Simulation summary

compound & space group & theory & result \\
\hline
MgMn$_{2}$O$_{4}$ & Imma & r2SCAN+U & mean on site force constant (Mg) 197 N/m; mean on site force constant (Mn) 306 N/m; mean on site force constant (O) 214 N/m \\
SnSe & P2$_{1}$/m & r2SCAN+rVV10 & mean on site force constant (Sn) 63 N/m; mean on site force constant (Se) 73 N/m \\
PrTeCl & P4/nmm & r2SCAN+rVV10 & mean on site force constant (Pr) 100 N/m; mean on site force constant (Te) 83 N/m; mean on site force constant (Cl) 81 N/m \\
Cd$_{2}$P$_{3}$I & C2/c & r²SCAN & mean on site force constant (Cd) 70 N/m; mean on site force constant (P) 195 N/m; mean on site force constant (I) 47 N/m \\
La$_{2}$ScSbO$_{7}$ & Imma & r²SCAN & mean on site force constant (La) 202 N/m; mean on site force constant (Sc) 217 N/m; mean on site force constant (Sb) 553 N/m; mean on site force constant (O) 181 N/m \\
Sr$_{3}$Lu$_{4}$O$_{9}$ & R3 & r²SCAN & mean on site force constant (Sr) 115 N/m; mean on site force constant (Lu) 274 N/m; mean on site force constant (O) 153 N/m \\
PtGaCrO6 & P42nm & r²SCAN & mean on site force constant (Pt) 722 N/m; mean on site force constant (Ga) 242 N/m; mean on site force constant (Cr) 343 N/m; mean on site force constant (O) 254 N/m \\
BeSiAsP & Cc & r²SCAN & mean on site force constant (Be) 139 N/m; mean on site force constant (Si) 244 N/m; mean on site force constant (As) 205 N/m; mean on site force constant (P) 219 N/m \\